Simulation summary

[r2SCAN+rVV10] Pt₂SnZrSe₈ (P1, No. 1), +2% (001) biaxial strain: d_max from Zr to its first coordination shell = 2.795 Å, (001) out-of-plane strain = -0.849 %
[DFT-r2SCAN] ZrHfS₃ (C2/m, No. 12), under uniaxial strain of +1.6% in the [100] direction: d_max from Zr to its first coordination shell = 2.623 Å, mean transverse strain ε_trans = -0.393 %
[DFT-r2SCAN] Ta₂Zr₂C₃ (C2/m, No. 12), at 3 GPa: d_max from Zr to its first coordination shell = 2.355 Å, volume change = -1.335 %
[DFT-r2SCAN] Ti₂Zr₃Si₃ (Cmcm, No. 63), +0.5% (100) biaxial strain: d_max from Zr to its first coordination shell = 3.088 Å
[DFT-r2SCAN] Co₄TiZr₃Ge₄ (Pm, No. 6), under uniaxial strain of +1.6% in the [100] direction: d_max from Zr to its first coordination shell = 3.463 Å, mean transverse strain ε_trans = -0.401 %
[DFT-r2SCAN] Cd₅FeZr₆ (Immm, No. 71), at 2 GPa: d_max from Zr to its first coordination shell = 3.235 Å, volume change = -1.849 %
[HSE06+D3] ZrS₃ (Cmcm, No. 63), at 4.5 GPa: d_max from Zr to its first coordination shell = 2.648 Å, volume change = -9.548 %
[DFT-r2SCAN] NiPd₂ZrSi₄ (Pm, No. 6), +1.5% (100) biaxial strain: d_max from Zr to its first coordination shell = 3.264 Å, (100) out-of-plane strain = -1.876 %
[DFT-r2SCAN] WCrZr₁₀ (P1̄, No. 2), +0.8% (001) biaxial strain (remark: doubtful: the result may have an error that comes from the set-up or the analysis): d_max from Zr to its first coordination shell = 3.696 Å
[r2SCAN+D3(BJ)] Zr₂HfS₂Te₄ (Cm, No. 8), +1.2% (001) biaxial strain: d_max from Zr to its first coordination shell = 2.923 Å, (001) out-of-plane strain = -0.670 %
[DFT-r2SCAN] Zr4InBi (Cmmm), +2% biaxial strain in the (100) plane: d_max from Zr to its first coordination shell = 3.387 Å, (100) out-of-plane strain = -1.501 %
[DFT-PBEsol] HgZn₂Co₃Zr₃ (Amm2, No. 38), -4.5% (001) biaxial strain: d_max from Zr to its first coordination shell = 3.163 Å, (001) out-of-plane strain = 6.518 %
[DFT-r2SCAN] ZrAl₂BaO₆ (P2₁/c, No. 14), -1.2% (001) biaxial strain: d_max from Zr to its first coordination shell = 2.304 Å, (001) out-of-plane strain = 1.182 %
[r2SCAN+D3(BJ)] ZrSe3 (Cmcm), at 3 GPa: d_max from Zr to its first coordination shell = 2.826 Å, volume change = -6.446 %
[DFT-r2SCAN] Zr₂Te (Cmcm, No. 63), -1.5% (010) biaxial strain: d_max from Zr to its first coordination shell = 3.201 Å, (010) out-of-plane strain = 1.227 %
[DFT-r2SCAN] SnZrCa₂S₆ (P2₁/c, No. 14), +0.8% (001) biaxial strain: d_max from Zr to its first coordination shell = 2.582 Å, (001) out-of-plane strain = -0.580 %